Computed values

We ran PET-OMAD-S (machine-learned potential) on ordered Ba0.5Sr0.5WO4 in I-4 and found that its bulk modulus is 64 GPa. When LiCd2AlSe4 in I-4 is calculated with GGA-PBEsol, the hole effective mass m_h* harmonically averaged over directions is 0.422 m_0, the polycrystalline shear modulus in the Voigt-Reuss-Hill approximation is 16.51 GPa, the VRH Young's modulus is 44.14 GPa, the second-order elastic constant C11 is 58.85 GPa and the second-order elastic constant C12 is 39.67 GPa. We ran r²SCAN on CuAlF6 in R-3 and found that its V/N is 10.6 Å^3/atom. We ran PET-OMat-S (machine-learned potential) on Sr2NiO3 in Immm and found that its bulk modulus is 90 GPa.